{"compound": "wurtzite AlAs", "system": "(11-20) facet, 18.0 Å thick", "method": "PET-OMAD-S (machine-learned potential)", "surface energy [J m⁻²]": 0.72}
{"compound": "hexagonal V4AlC2P", "space_group": "P-6m2, No. 187", "system": "(11-20) facet, 5.9 Å thick", "method": "HSE06", "remark": "doubtful: it includes the strain energy of another functional's geometry", "surface energy [J m⁻²]": 2.94}
{"compound": "cubic ScHfCuGa", "space_group": "F-43m, No. 216", "system": "neutral Sc-on-Cu antisite, 32-atom cell, chemical potentials of the pure elements", "method": "PBEsol", "E_form [eV]": 0.88}
{"compound": "rhombohedral Ca2Pd3Au", "space_group": "R-3m, No. 166", "method": "r²SCAN", "mean density of states in a window of roughly ±0.4 eV centred on E_F [states/eV per atom]": 0.402}
{"compound": "triclinic Co2B2O5", "space_group": "P-1, No. 2", "system": "N on the O site (site 5 of 5), 1 of 20 replaced", "method": "r2SCANh", "computed max. energy gap near E_F [eV]": 2.014, "computed energy of the lowest unoccupied state relative to the highest occupied state [eV]": 2.014, "cell spin magnetic moment [μB]": 25, "maximum local spin moment [μB]": 2.803}
{"compound": "Cu8P", "space_group": "I4/mmm", "system": "neutral Cu vacancy (next to 11 Cu and 1 P), 27-atom cell, P-rich", "method": "r²SCAN", "E_form [eV]": 1.02}
{"compound": "monoclinic Sr2NbSbO7", "space_group": "Cm, No. 8", "method": "LDA", "remark": "doubtful: it includes the strain energy of another functional's geometry", "mixing enthalpy with respect to Cmc21 Sr2Nb2O7 and Cmc21 Sr2Sb2O7 [meV atom⁻¹]": -15.68}
{"compound": "rhombohedral FeCo3Ni", "space_group": "R3m, No. 160", "system": "Cr on the Fe site, 1 of 7 replaced", "method": "PBEsol", "remark": "doubtful", "substitution energy [eV]": -0.09}
{"compound": "monoclinic SrMoO4", "space_group": "P21/c, No. 14", "system": "vanadium on the Mo site, 1 of 4 replaced", "method": "r2SCAN+rVV10", "computed max. energy gap near E_F [eV]": 3.533, "computed energy of the lowest unoccupied state relative to the highest occupied state [eV]": 0.772}
{"compound": "Zn6S5Te", "space_group": "C2", "method": "r2SCAN+D3(BJ)-ATM", "directionally averaged hole effective mass (harmonic mean) [m₀]": 0.398}
{"compound": "In2Al2P3As", "space_group": "Cmm2", "system": "neutral Al-on-In antisite, 32-atom cell", "method": "B1WC", "computed max. energy gap near E_F [eV]": 2.027, "computed energy of the lowest unoccupied state relative to the highest occupied state [eV]": 2.027}
{"compound": "tetragonal ordered Ta0.5Nb0.5W", "space_group": "P4/mmm, No. 123", "system": "(110) facet, 11.3 Å thick", "method": "LDA", "computed bandgap [eV]": 0.00}
{"compound": "tetragonal Mg4Sc3Ag", "space_group": "P4/mmm, No. 123", "system": "(110) facet, 9.8 Å thick", "method": "LDA", "WF [eV]": 3.26}
{"compound": "orthorhombic RbCu2I3", "space_group": "Pnma, No. 62", "system": "(001) facet, 16.6 Å thick", "method": "HSE12s", "remark": "doubtful: it includes the strain energy of another functional's geometry", "surface energy [J m⁻²]": 0.09}
{"compound": "hexagonal MgCr6P4", "space_group": "P-6m2, No. 187", "system": "neutral Cr-on-P antisite (6-fold site), 33-atom cell, chemical potentials of the pure elements", "method": "MACE-MPA-0 (machine-learned potential)", "E_form [eV]": 2.38}
{"compound": "RbCdGeAs2", "space_group": "P-1", "system": "neutral As vacancy (site 4 of 4), 40-atom cell, from the pure elements", "method": "HSE06", "remark": "doubtful: it includes the strain energy of another functional's geometry", "E_form [eV]": 1.77}